* reaction MoO2(acac)* → MoO(acac)* + O* on Mo(111), acac: acetylacetonate: r2SCAN+rVV10//rev-vdW-DF2 (remark: the same calculation in rev-vdW-DF2 missed its lab check) E_a from the adsorbed reactant 0.91 eV
* dissociation of adsorbed SiH2OC(CF3)(CHC(CF3)(O)) into adsorbed SiHOC(CF3)(CHC(CF3)(O)) and an adsorbed H atom on the (111) surface of Cu: rev-vdW-DF2 (remark: this method missed its lab check) E_a from the adsorbed reactant 0.40 eV